Calculated properties

Calculations on a cubic dititanium carbide(100) slab with RPBE yield an adsorption energy of whole N2 in RPBE of -2.72 eV.
Calculations on Cs2MnS2 in Ibam, #72 with r²SCAN yield a formation energy of -1.34 eV/atom.
With HSE, we obtain for BaSn(AsO4)2 in C2/m a computed band gap of 4.84 eV.
With r²SCAN, we obtain for an Ir7N16Ni(11-1) slab in P1, #1 (non-spin-polarized) a surface energy of 1.24 J/m2.
Calculations on Cu substituting for Bi (Cu_Bi) in Bi3S6Sc in R-3, #148 with the study of a defect (r2SCAN, against HSE06's band edges) yield a defect's formation energy in mid-gap, under the growth that favours it of 0.75 eV.
With r²SCAN, we obtain for a neutral missing O atom (v_O) in rosiaite-type calcium metaantimonate (O-rich growth conditions) a formation energy of 4.03 eV.
Calculations on Ti12Ga8PN3 in R32 (no spin) with r²SCAN yield a volume of 14.0 Å³/atom.
Calculations on alpha-bismuth selenide with G0W0 from r2SCAN yield a computed band gap by G0W0 of 0.86 eV. Experimentally, it has a band gap of 0.28 eV (tetradymite type).
Calculations on Mg(CH5N3)6(BH4)2 in R-3, #148 with r2SCAN+rVV10 yield a volume of 8.2 Å³/atom.
Calculations on AsB13Se14 in R3, #146 (non-spin-polarized) with r2SCAN+D4 yield a volume of 17.1 Å³/atom.
With r²SCAN, we obtain for SrPd6Sb4 in P-6m2 a bulk modulus of 112 GPa.
With r²SCAN, we obtain for an ordered In0.75Al0.25N(11-1) slab in Cm, #8 a surface energy of 1.51 J/m2.
Calculations on Eu2HgTl in Fm-3m, #225 with r2SCAN+rVV10 yield a computed band gap of 0.00 eV.
With r²SCAN, we obtain for a K2O8RbSmV2(0001) slab in P-3m1, #164 a surface energy of 0.40 J/m2.
Calculations on BeCd5Se6 in C2, #5 (non-spin-polarized) with HSEsol yield a formation energy of -0.75 eV/atom.
Calculations on chalcopyrite lithium gallium telluride in I-42d, #122 with HSE yield a computed band gap of 2.50 eV. When it is measured, the band gap is 2.31 eV (chalcopyrite).